Calculations on CaAu₈ (space group I4/mmm, No. 139) with DFT (r2SCAN) yield an optical absorption per unit volume of a small spherical particle in water between 400 and 700 nm of 32 μm²/μm³ and an optical absorption per unit volume of a small spherical particle in water between 700 and 1350 nm of 2.5 μm²/μm³.
Calculations on CaGeTe₂ (space group P4/mmm, No. 123) with r2SCAN + spin-orbit coupling yield a valence-band spin-splitting energy of 0.00 meV, a valence-band spin-splitting coefficient α of 0.00 eV Å, a ΔSO (conduction band) of 0.19 eV, a conduction-band spin splitting of 0.00 meV and a spin-splitting strength α in the conduction band of 0.00 eV Å.
Calculations on KErSnI₆ (space group P312, No. 149) with r2SCAN+rVV10 shifted to the HSE06 gap yield an index of refraction at 589 nm for light polarized perpendicular to the c-axis of 2.30 and an index of refraction along c at a wavelength of 589 nm of 2.19.
With r2SCAN+rVV10, we obtain for SrAl₂Br₈ (space group P2/c, No. 13) an occupation n_3p per Al atom of 1.6, an occupation n_4p per Br atom of 5.5 and a barycentre of the filled part of the Br 4p band referenced to the valence band edge Ev of -1.41 eV.